Computed values

- As1 P2 Si3, atomically thin sheet: r²SCAN+D3(BJ) (remark: doubtful: it includes the strain energy of another functional's geometry) energy of mixing from SiP and SiAs as such sheets 4.812 meV/atom